Simulation summary

Crystal & Symmetry & Method & σ$_{abs}$/V for a small spherical nanoparticle in water at λ = 400–700 nm [μm²/μm³] & σ$_{abs}$/V for a small spherical nanoparticle in water at λ = 700–1350 nm [μm²/μm³] \\
\hline
monoclinic Hf$_2$Zr$_3$Ni$_2$ & C2/m, no. 12 & DFT-r2SCAN & 15 & 4.3 \\
orthorhombic LaY$_2$Mg$_3$RhIr$_2$ & Amm2, no. 38 & DFT-r2SCAN & 15 & 4.7 \\
monoclinic MgAu$_6$Ge$_2$ & C2/m, no. 12 & DFT-r2SCAN & 16 & 3.9 \\
B2 indium monotelluride & - & r2SCAN+rVV10 & 13 & 7.8 \\
tetragonal In$_{15}$Sn$_4$Bi & P4/mmm, no. 123 & DFT-r2SCAN & 4.8 & 1.2 \\
Nb2VW2Mo4 & C2/m & DFT-r2SCAN & 11 & 3.8 \\
monoclinic ZrAu$_6$Ga & C2/m, no. 12 & DFT-r2SCAN & 13 & 3.1 \\
tetragonal ScNb$_4$C$_4$ & I4/m, no. 87 & DFT-r2SCAN & 16 & 5.6 \\
Ni3Zn4 & P63/m & DFT-r2SCAN & 21 & 4.5 \\
Ni4GaGe & Pmc21 & DFT-r2SCAN & 21 & 4.6 \\
hexagonal PdCu$_6$Sn & P$\bar{6}$m2, no. 187 & DFT-r2SCAN & 19 & 3.0 \\
orthorhombic MgZrSn & Pnma, no. 62 & DFT-r2SCAN & 13 & 5.2 \\
tetragonal MgTiCu$_4$Zn$_2$ & P4/mmm, no. 123 & DFT-r2SCAN & 13 & 6.1 \\
cubic WFeRuZn & F$\bar{4}$3m, no. 216 & DFT-r2SCAN & 8.1 & 3.7 \\
monoclinic La$_2$RuCu$_2$ & C2/m, no. 12 & DFT-r2SCAN & 15 & 4.4 \\
BaLaTi2O6 & P4/mmm & r2SCAN+U & 2.1 & 14 \\
hexagonal KAu$_5$ & P6/mmm, no. 191 & DFT-r2SCAN & 21 & 11 \\
monoclinic Ag$_2$TeS$_3$ & C2/c, no. 15 & DFT-r2SCAN & 10 & 2.4 \\
trigonal CaScPt$_2$Ga$_2$ & P$\bar{3}$m1, no. 164 & DFT-r2SCAN & 19 & 7.2 \\
monoclinic Pt$_4$SnGe & C2/c, no. 15 & DFT-r2SCAN & 16 & 4.8 \\
tetragonal Mg$_5$Rh$_2$AgIn$_2$ & P4/mbm, no. 127 & DFT-r2SCAN & 18 & 3.8 \\
hexagonal CaGdNi$_2$P$_2$ & P6$_3$/mmc, no. 194 & DFT-r2SCAN & 26 & 7.5 \\
hexagonal Ca$_2$Ga & P$\bar{6}$2m, no. 189 & DFT-r2SCAN & 36 & 4.7 \\
orthorhombic BaSr$_2$Ga$_4$ & Immm, no. 71 & DFT-r2SCAN & 18 & 6.3 \\
monoclinic La$_2$RhZn & P2/m, no. 10 & DFT-r2SCAN & 16 & 5.2 \\
orthorhombic PdCu$_5$Au$_6$ & Immm, no. 71 & DFT-r2SCAN & 27 & 3.3 \\
Cu3Ag3Zn2 & Amm2 & DFT-r2SCAN & 26 & 1.2 \\
cubic YCo$_4$In & F$\bar{4}$3m, no. 216 & DFT-r2SCAN & 16 & 5.8 \\
Hf4CuInN2 & P-6m2 & DFT-r2SCAN & 16 & 4.1 \\
tetragonal Y$_4$Ga$_2$Te & I$\bar{4}$2d, no. 122 & DFT-r2SCAN & 19 & 6.5 \\
monoclinic KPb(CO$_3$)$_2$ & C2/c, no. 15 & DFT-r2SCAN & 10 & 21 \\
Sc4ZrIr5 & P4/mmm & DFT-r2SCAN & 20 & 3.7 \\